Simulation summary

| crystal | space group | case | functional | remark | result |
|---|---|---|---|---|---|
| Mn at the Σ9 (114)[1-10] symmetric tilt grain boundary in bcc Mo | - | substituting for Mo, 4.75 solute atoms per nm² | PBEsol + Landauer transport | the same calculation in r2SCAN missed its lab check on pure metals' clean boundaries; what a magnetic solute adds depends strongly on the functional; the functionals differ on the solute's moment; may not be converged; its magnetic state is unsure | specific resistance of one spin channel alone (spin up) 1.70 fΩ m²; specific resistance of one spin channel alone (spin down) 1.70 fΩ m² |
| Langmuir–Hinshelwood step N(CH3)2* + HCOOH* → HN(CH3)2* + HCOO* on W(110) | - | - | harmonic transition-state theory on RPBE//rev-vdW-DF2 | - | log10 of the forward rate constant in s⁻¹ (200 °C, per site at unit coverages) 8.0; log10 of the forward rate constant in s⁻¹ (300 °C, per site at unit coverages) 8.9; log10 of the forward rate constant in s⁻¹ (400 °C, per site at unit coverages) 9.5; log10 of the backward rate constant in s⁻¹ (300 °C, per site at unit coverages) 4.7 |
| cleavage of the In–As bond by H2SO4 in water for the In(OH)2(H2O)-AsH2 cluster model of InAs | - | 3 additional explicit water molecules, 1 M preassociated etchant, incoming ligand binds to the metal first | r2SCAN-D4/SMD//B3LYP-D4 | this method missed its lab check; no saddle was found, so a constrained structure stands in for it; includes the metal's uptake of water; the metal may hold too few waters | Gibbs energy of the fourth transition state relative to the separated reactants (In-As breaks, 25 °C) -7.7 kJ/mol |
| amorphous 2:1:2 indium-gallium-zinc oxide | - | O atom (neighbours Ga at 1.83 Å (which has 4 O), Ga at 1.86 Å (3 O), Zn at 1.93 Å (4 O); 2.71 Å from the defect) at an O vacancy (charge 0; the missing O was bonded to 3 In and 1 Ga; nearest metals Ga at 1.8 Å, In at 2.0 Å, In at 2.4 Å, In at 2.5 Å and Ga at 3.5 Å) | r2SCAN ΔSCF | not checked against measurements; a learned potential made the glass | core-level O 1s binding-energy shift (relative to its element's mean in the defect-free film) 0.49 eV |
| CuAl2 | I4/mcm | freestanding 0.5 nm thick membrane with (100) surface orientation, made, 5 atomic planes, both surfaces truncated at the Al plane 1.09 Å above the next Al plane, current in the [010] direction at 300 K | RPBE on rescaled r2SCAN geometries | not checked against measurements | ballistic conductance per width (Fermi level shifted by -0.2 eV) 8.87 G₀/nm; ballistic conductance per width (Fermi level shifted by -0.1 eV) 8.62 G₀/nm; ballistic conductance per width (Fermi level shifted by +0.1 eV) 7.80 G₀/nm; ballistic conductance per width (Fermi level shifted by +0.2 eV) 7.63 G₀/nm |
| the reaction 13 CoSi2(s) + Co(acac)2(g) → 14 CoSi(s) + 2 SiO2(s) + 10 SiC(s) + 7 H2(g) | - | acac: acetylacetonate | optB88-vdW//rev-vdW-DF2 | this method missed its lab check, putting depositions too far uphill | electronic reaction energy -13.88 eV; reaction free energy with each gas at 1 bar (200 °C) -17.47 eV; reaction free energy with each gas at 1 bar (300 °C) -17.92 eV; reaction free energy with each gas at 1 bar (400 °C) -18.35 eV |
| polar orthorhombic Hf0.25Zr0.75O2 (S.G. 29, Pca21), 1.56% O site vacancies, uncompensated | - | zero stress, single Zr24Hf8O63 SQS, homogeneous polarization switching via the tetragonal phase | r2SCAN meta-GGA | not checked against measurements | switching barrier 49.6 meV per formula unit; energy of the reversed state relative to the start, with the dopants left in place 0.8 meV per formula unit; spontaneous polarization (half the charge switched along c) 52.6 μC/cm² |
| P_S–V_S complex with the vacancy across the layer in free-standing monolayer 2H-MoS2 | - | - | r2SCAN+rVV10 + SOC | such values missed their lab check | transition level above valence band (+1/0) 0.02 eV; transition level below conduction band (+1/0) 1.71 eV; transition level relative to the vacuum level (+1/0) -6.11 eV; transition level above valence band (0/-1) 0.92 eV; transition level below conduction band (0/-1) 0.81 eV; transition level relative to the vacuum level (0/-1) -5.20 eV |
| zinc blende GeSi | - | point defect Nb_Ge, ordered structure, charge state -1, 2 unpaired electrons, free-carrier scattering neglected, defect concentration 1 × 10²⁰ cm⁻³ | HSE06 (partly with r2SCAN force constants) + T-matrix and Boltzmann transport | the same calculation in r2SCAN missed its lab check on dopants that give free carriers; leaves out scattering by the defect's spin or reorientation; from a small supercell, whose images affect the defect strongly; the real, disordered material conducts heat much less well | lattice thermal conductivity at 300 K (with only the defect's mass change) 117 W/(m K); lattice thermal conductivity at 300 K (with only the defect's force-constant change) 52.2 W/(m K) |
| NiAl | Pm-3m | freestanding 0.72 nm thick membrane with (100) surface orientation, made, 5 atomic layers, symmetric Al termination | PBEsol on rescaled r2SCAN geometries | a slightly lower magnetic state may exist | density of states at the Fermi level 0.630 states/(eV atom) |
| clean Si(100)-p(2×2) with buckled dimers | - | In atom (bonded to Cl, and to 2 Si of the surface) of intact adsorbed InCl3, areal coverage of 0.85 per square nanometer | r2SCAN ΔSCF on r2SCAN+rVV10 geometries | its lab check passed, but had no case like this; partly dissociated, with a bond stretched by over 18%; its calibration, in a metal, may not carry over; at best metastable, as a reacted form is lower | core-level In 3d5/2 binding energy (from the vacuum level of the adsorbate-free surface, calibrated to one measured line) 449.52 eV |
| dissociative electron attachment to gas-phase SiH3F yielding H⁻ and SiH2F | - | - | r2SCAN-D4//ωB97X-D3(BJ) | not checked against measurements | thermochemical threshold energy at 0 K 3.11 eV |